Calculated properties

TiPd₁₄Cu (space group P4/mmm, #123) by r²SCAN → real part ε1 of the complex permittivity for 633 nm light -14, optical dielectric constant (imaginary part, 633 nm) 23
BaIr₃Sn₂ (space group P6/mmm, #191) by r²SCAN → real part ε1 of the complex permittivity for 633 nm light -2.9, optical dielectric constant (imaginary part, 633 nm) 17
Fe₂Co (space group P-3m1, #164) by r²SCAN → real part ε1 of the complex permittivity for 633 nm light -0.59, optical dielectric constant (imaginary part, 633 nm) 21
Au₄Zn₃ (space group Im-3m, #229) by r²SCAN → real part ε1 of the complex permittivity for 633 nm light -24, optical dielectric constant (imaginary part, 633 nm) 9.3
Y₂Ir₇B₃ (space group P6/mmm, #191) by r²SCAN → real part ε1 of the complex permittivity for 633 nm light 6.1, optical dielectric constant (imaginary part, 633 nm) 25
CaTiPt2Ga2 (space group P-3m1) by r²SCAN → real part ε1 of the complex permittivity for 633 nm light 1.2, optical dielectric constant (imaginary part, 633 nm) 16
Mn₂NiIn (space group F-43m, #216) by r²SCAN → real part ε1 of the complex permittivity for 633 nm light 3.1, optical dielectric constant (imaginary part, 633 nm) 13
Ag6InGa8 (space group R-3) by r²SCAN → real part ε1 of the complex permittivity for 633 nm light -25, optical dielectric constant (imaginary part, 633 nm) 27
Y₃Ni₂Ga₇ (space group Cmmm, #65) by r²SCAN → real part ε1 of the complex permittivity for 633 nm light -7.6, optical dielectric constant (imaginary part, 633 nm) 16
Ba₂PdO₂F₂ (space group I4/mmm, #139) by r²SCAN → real part ε1 of the complex permittivity for 633 nm light 3.3, optical dielectric constant (imaginary part, 633 nm) 0.38
In₂Po₃ (space group Imm2, #44) by r²SCAN+rVV10 → real part ε1 of the complex permittivity for 633 nm light 13, optical dielectric constant (imaginary part, 633 nm) 11
La₈RhGa₂ (space group C2/m, #12) by r²SCAN → real part ε1 of the complex permittivity for 633 nm light -6.6, optical dielectric constant (imaginary part, 633 nm) 26